First-principles data

- Al2CuCo3 (P4mm): DFT-PBEsol lattice parameter a 2.791 angstrom, unit-cell parameter c 8.752 angstrom, ρ 7.168 g/cm³, mean distance to the closest neighbouring atom 2.425 angstrom, shortest Cu nearest-neighbour distance 2.469 angstrom, longest center-to-vertex distance in the Cu coordination polyhedron 3.012 angstrom
- Cu8NbTaTi2 (C2/m), biaxially strained by +2% in the (010) plane: r²SCAN+SOC density of electronic states g(E) within roughly 0.4 eV on either side of the Fermi level 0.421 states/eV per atom
- Al4Ga2PdLa (P4/mmm): r²SCAN+SOC ΔEf -0.7 eV atom⁻¹
- AuNb2Hf (P4/mmm): PET-OMat-S (machine-learned potential) (remark: without LO-TO splitting) maximum zone-center phonon frequency (no LO-TO splitting) 164 cm-1
- 2H-SiC (P63mc), -1.2% uniaxial strain along [1-100]: DFT-r2SCAN strain energy per atom 2.431 meV atom⁻¹, tension-positive uniaxial stress -6.237 GPa
- Ti3VIn2 (P4/mmm), at 10 GPa: DFT-HSE06 density of electronic states g(E) within roughly 0.2 eV on either side of the Fermi level 0.328 states/eV per atom
- AlTa8 (I4/mmm): EAM (force field) softest optical mode frequency at q = 0 (negative if unstable) 65.67 cm-1
- Fe2V (I4/mmm): DFT-r2SCAN (remark: doubtful) density of electronic states g(E) within roughly 0.2 eV on either side of the Fermi level 0.424 states/eV per atom, avg. Fermi velocity vF 4.362 10⁵ m/s, spin polarisation of the electronic states near the Fermi level 3.68 %, largest on-site spin moment 2.635 μB
- ZnCd2SeTe2 (I-4m2), [001], [100] shear strain component = +3.6%: PET-OMat-S+D3(BJ) (machine-learned potential) softest optical mode frequency at q = 0 (negative if unstable) 36.34 cm-1
- CaHfPt2Sn (I-4m2): vdW-DF3-opt2 cell volume per atom 22 Å3/atom
- As2SSe2 (R-3m), biaxially strained by +3% in the (0001) plane, cell otherwise fixed: vdW-DF-cx (remark: without LO-TO splitting) maximum zone-center phonon frequency (no LO-TO splitting) 243 cm-1
- Rh6WMo2Mg3 (Cmmm): SevenNet-l3i5 (machine-learned potential) bulk modulus B0 140 GPa
- Ca3Sb2S4Te2 (R-3m), +1.5% biaxial strain in the (0001) plane: rVV10 softest optical mode frequency at q = 0 (negative if unstable) 24.96 cm-1
- trichromium silicide (Pm-3n), biaxially strained by -3.6% in the (001) plane: DFT-PBEsol softest optical mode frequency at q = 0 (negative if unstable) 223.8 cm-1
- CuPt5Ag2 (I4/mmm): DFT-r2SCAN calculated bandgap energy 0.0 eV
- LuScZnIn (I4/mmm): DFT-PBEsol bulk modulus B0 76 GPa
- SnSrK2S4 (I-42m), biaxially strained by -4.5% in the (001) plane: r²SCAN+D3(BJ) cell volume per atom 24 Å3/atom
- LaPt4Al3 (R-3m), +2.25% biaxial strain in the (11-20) plane: rev-vdW-DF2 density of electronic states g(E) within roughly 0.2 eV on either side of the Fermi level 0.275 states/eV per atom
- ScAuFr2Br2Cl4 (I4/mmm): PET-MAD-S 1.6 (machine-learned potential) (remark: without LO-TO splitting) maximum zone-center phonon frequency (no LO-TO splitting) 311 cm-1
- PtAu5 (Cmmm): AM05 density of electronic states g(E) within roughly 0.2 eV on either side of the Fermi level 0.307 states/eV per atom
- BaMg2Cu2 (I4/mmm): DFT-HSE06 bulk modulus B0 35 GPa
- HfTi2Ru3Al6 (Imm2): DFT-PBEsol cell volume per atom 15 Å3/atom
- Al9NbTi2 (P-3m1): DFT-HSE06 (remark: doubtful: it includes the strain energy of another functional's geometry) mixing energy relative to TiAl3 and NbAl3 in the Pm-3m structure -4.606 meV atom⁻¹
- Hf2S3Te (P3m1): MGGAC density of electronic states g(E) within roughly 0.2 eV on either side of the Fermi level 0.155 states/eV per atom